## Cr/Pd(100) (single adatom)
GGA-PBEsol results
nearest-neighbour distance to Pd at the saddle point for the most facile hop: 2.34 Å
elevation above the unadsorbed surface's outermost atom at the activated state of the easiest hop: 1.73 Å
QTAIM (Bader) charge at the saddle point of the lowest-barrier hop: 0.71 e
size of the adatom's Hirshfeld spin moment at the activated state of the easiest hop: 3.91 μB